First-principles data

In the lab, Fe2O3 (α, corundum, R-3c) shows an ordered moment of 5 μB (for Fe, approximate, neutron diffraction). In the lab, Fe2O3 (γ) shows a saturation magnetisation of 0.52 T (298 K). Fe2O3 (space group Cmcm, orthorhombic) was studied in r²SCAN, where its site magnetic moment (max.) equals 3.74 μB, its net magnetization equals 0.00 T and its energy gain of the FM state over the most stable alternative spin configuration equals -415 meV per magnetic atom.